Simulation summary

Formula & Space group & System & Functional & Result \\
\hline
ZrSi2O6 & C222 & - & HSEsol & calculated min. direct gap 6.860 eV \\
ordered Mg0.5Hg0.5In2S4 & F-43m & +1.5% (110) biaxial strain & MACE-MPA-0 (machine-learned potential) & average volume per atom 23.8 Å^3/atom \\
ordered Cd0.625Hg0.375Te & Pm & -3% (010) biaxial strain & LDA & average volume per atom 32.5 Å^3/atom \\
Ni2BiBr & P-4m2 & - & PBE & average volume per atom 22.4 Å^3/atom \\
BaCaF4 & R-3m & +1.5% biaxial strain in the (11-20) plane, other dimensions held & PBE & effective mass of electrons 0.51 m0 \\
Cr3FeO6 & R3 & - & rigid-ion Morse (force field) & K0 235 GPa \\
SnCdSe2 & - & 2D form, +3% uniaxial strain along the shortest lattice vector, other dimensions fixed & PBE & effective mass of electrons 0.35 m0 \\
Li3Ga & Fm-3m & +1% strain applied along the [111] axis & PBE & average volume per atom 16.4 Å^3/atom \\